compound  space group  system  functional  theoretical E_g [eV]
tetragonal potassium hexafluoroaluminate  I4/m, no. 87  on the lattice of Rb3AlF6  GW (G₀W₀@HSE06)  10.6